Calculated properties

Compound & Symmetry & Case & Theory & Remark & Defect formation energy E^f for a mid-gap Fermi level [eV] \\
\hline
BaAlNbO$_{5}$ & C2/c, monoclinic & titanium dopant on a niobium site, growth conditions giving the lowest defect formation energy & r2SCAN with HSE06 band edges & further charges may be stable & 0.60 \\
LaPdSbO6 & P312 & Fe on Sb's site, in equilibrium with the phases into which the crystal would decompose & r2SCAN with HSE06 band edges & - & 0.78 \\
NASICON-type NaHf$_{2}$(AsO$_{4}$)$_{3}$ & - & niobium dopant on a hafnium site, growth conditions giving the lowest defect formation energy & r2SCAN with HSE06 band edges & - & 0.36 \\
ZnO & P63mc & In on Zn's site, site 2b at 1/3 2/3 0.17, in the growth that favours it most & r2SCAN with HSE06 band edges & further charges may be stable & -0.73 \\
Rb$_{2}$Bi$_{2}$(SeO$_{3}$)$_{3}$F$_{2}$ & Cm, monoclinic & tin dopant on a bismuth site, 2a site (0.71, 0, 0.18), most favorable growth conditions for the defect & r2SCAN with HSE06 band edges & - & 0.77 \\
Nb$_{2}$O$_{5}$ & P1, triclinic & tungsten dopant on a niobium site, 1a site (0.71, 0.47, 0.0), most favorable growth conditions for the defect & r2SCAN with HSE06 band edges & further charges may be stable & -1.35 \\
Mg$_{2}$HfO$_{4}$ & C2/m, monoclinic & niobium dopant on a hafnium site, growth conditions giving the lowest defect formation energy & r2SCAN with HSE06 band edges & - & -0.55 \\
Tm$_{3}$B$_{5}$O$_{12}$ & Pmna, orthorhombic & magnesium dopant on a thulium site, 8i site at (0.14, -0.0, 0.31), under the growth conditions most favorable for the defect & r2SCAN with HSE06 band edges & further charges may be stable & -0.88 \\
MgGeSb$_{2}$ & I-42d, tetragonal & manganese dopant on a magnesium site, growth conditions giving the lowest defect formation energy & r2SCAN+rVV10 with HSE06 band edges & - & 0.40 \\
NaY(PO$_{4}$)F & C2/m, monoclinic & oxygen-on-fluorine antisite, growth conditions giving the lowest defect formation energy & r2SCAN with HSE06 band edges & further charges may be stable & 0.40 \\
V$_{2}$O$_{3}$(SeO$_{3}$)$_{2}$ & P2$_{1}$/c, monoclinic & tungsten dopant on a vanadium site, Wyckoff site 4e at 0.04, 0.17, 0.43, growth conditions giving the lowest defect formation energy & r2SCAN+rVV10 with HSE06 band edges & further charges may be stable & -0.24 \\
Mg$_{2}$SiO$_{4}$ & P-3m1, trigonal & nitrogen dopant on an oxygen site, 2d (1/3, 2/3, z) with z = 0.73, growth limit where the defect's ΔH$_{f}$ is lowest & r2SCAN with HSE06 band edges & - & 2.29 \\
Sr$_{2}$NF & Fd-3m, cubic & missing fluorine atom, growth conditions giving the lowest defect formation energy & r2SCAN with HSE06 band edges & - & 0.22 \\
Ti3W(PO4)6 & R3 & Al on Ti's site, site 3a at 0 0 0, in the growth that favours it most & r2SCAN with HSE06 band edges & further charges may be stable & 0.83 \\
anatase TiO$_{2}$ & - & interstitial copper atom, growth conditions giving the lowest defect formation energy & r2SCAN with HSE06 band edges & further charges may be stable & -0.71 \\
cotunnite HfO$_{2}$ & Pnma, orthorhombic & aluminum dopant on a hafnium site, growth conditions giving the lowest defect formation energy & r2SCAN with HSE06 band edges & - & 1.54 \\